With DFT-LDA, we obtain for the (10-10) surface of V2W [P-3m1] (14.7 Å film) (remark: doubtful: it includes the strain energy of another functional's geometry) a surface energy of 3.26 J/m2. With DFT (PBEsol), we obtain for RuNi<sub>4</sub>Al<sub>5</sub> [#12] a lowest optical phonon at the zone centre (negative if imaginary) of 125.9 cm⁻¹. With HSE06 hybrid DFT, we obtain for a neutral Zr vacancy (11-fold site) in Zr6Al2P [P-62m] (27-atom cell, from the pure elements) (remark: doubtful: it includes the strain energy of another functional's geometry) a defect formation energy of 3.43 eV. Calculations on a neutral Cl vacancy (site 2 of 3) in a sheet of Nb3TeCl7 (33-atom cell) with DFT (PBEsol) (remark: doubtful) yield an electron affinity of 4.62 eV. Calculations on Cd<sub>3</sub>Al<sub>2</sub>GaAs<sub>3</sub>Se<sub>3</sub> [#8] with r2SCAN meta-GGA yield a transverse speed of sound in a polycrystal of 2.380 km/s and an elastic Debye temperature of 269.1 K. Calculations on a neutral Hf vacancy (V<sub>Hf</sub>) (site 1 of 2) in HfTaNbC<sub>3</sub> [#99] (relative to the pure elements, supercell of 48 atoms) with MS-PBEl (remark: doubtful: it includes the strain energy of another functional's geometry) yield a defect formation energy of 7.06 eV. Calculations on a neutral B vacancy (V<sub>B</sub>) in Ca<sub>3</sub>Ir<sub>2</sub>B [#15] (relative to the pure elements, supercell of 24 atoms) with r2SCAN+SOC (remark: doubtful: it includes the strain energy of another functional's geometry) yield a defect formation energy of 1.63 eV. Calculations on Au<sub>6</sub>Ag<sub>2</sub>Ge (0 1 0) [#65] (d<sub>slab</sub> = 14.1 Å) with PET-OMat-S (machine-learned potential) yield a surface energy of 0.81 J/m2. Calculations on Tl<sub>4</sub>STe [#2] with DFT (PBEsol) yield a bulk modulus of 22 GPa. Calculations on VRuGa (1 1 0) [#107] (d<sub>slab</sub> = 10.6 Å) with HSE06 hybrid DFT yield a density of states within about 0.2 eV of the Fermi level of 0.415 states/eV per atom. With DFT-LDA, we obtain for In<sub>4</sub>P<sub>3</sub>Sb (11-20) [#160] (d<sub>slab</sub> = 4.3 Å) a calculated band gap of 1.61 eV. With SevenNet-0 (machine-learned potential), we obtain for Fe<sub>5</sub>Pt<sub>2</sub>Pd<sub>2</sub>Ni (1 1 0) [#99] (d<sub>slab</sub> = 7.5 Å) a surface energy of 1.43 J/m2. With r2SCAN meta-GGA, we obtain for NbRuNiAl [I-4m2] a volume of 14.0 Å³/atom. With DFT (PBEsol), we obtain for Rb<sub>2</sub>TeO<sub>2</sub>F<sub>4</sub> (1 1 0) [#12] (d<sub>slab</sub> = 20.7 Å) a calculated band gap of 3.05 eV. With DFT (PBEsol), we obtain for Rh<sub>2</sub>MoO<sub>6</sub> (0 0 1) [#136] (d<sub>slab</sub> = 13.5 Å) a surface energy of 1.58 J/m2. Calculations on a neutral In vacancy (V<sub>In</sub>) (next to 4 P) in In<sub>4</sub>P<sub>3</sub>As [#25] (relative to the pure elements, supercell of 32 atoms) with r2SCAN meta-GGA yield a defect formation energy of 4.75 eV. With r2SCAN meta-GGA, we obtain for Bi substituting for Mo in BaMoO3 [P63/mmc] (1 in 8) a lattice constant a of 5.868 Å, a lattice constant c of 9.759 Å, a mean distance from the doped site to its 6 nearest neighbours of 2.357 Å and a change in volume per atom of 5.474 %. With HSE06 hybrid DFT, we obtain for the neutral Ag self-interstitial (Ag<sub>i</sub>) in Ag<sub>2</sub>GeTe<sub>3</sub> [#8] (30-atom host supercell) a density of states within about 0.4 eV of the Fermi level of 0.167 states/eV per atom. With OFR2, we obtain for a neutral O interstitial in VNi14Ge [P4/mmm] (32-atom cell, from the pure elements) (remark: doubtful: it includes the strain energy of another functional's geometry) a defect formation energy of 0.02 eV. Calculations on MoCo5 [P-62m] with DFT (PBEsol) yield a density of states within about 0.4 eV of the Fermi level of 1.216 states/eV per atom, a spin polarisation near the Fermi level of -13.89 % and a largest spin moment on one atom of 0.876 μB. With M08-HX, we obtain for W replacing vanadium (W<sub>V</sub>) in NiVO<sub>4</sub> [#74] (1 of 6 replaced) a net spin moment of the cell of 7 μB and a largest spin moment on one atom of 1.523 μB. Calculations on CoPt<sub>5</sub> (0 1 0) [#65] (d<sub>slab</sub> = 17.4 Å) with r2SCAN+rVV10 yield a density of states within about 0.2 eV of the Fermi level of 0.984 states/eV per atom, a spin polarisation near the Fermi level of -8.09 % and a largest spin moment on one atom of 2.358 μB. With PET-OMat-S (machine-learned potential), we obtain for Ti<sub>2</sub>Pd<sub>2</sub>GaBi [#122] an energy of formation of -0.44 eV/atom. Calculations on Pt<sub>2</sub>Au (1 1 0) [#139] (d<sub>slab</sub> = 5.9 Å) with HSEsol (remark: doubtful: it includes the strain energy of another functional's geometry) yield a surface energy of 1.94 J/m2.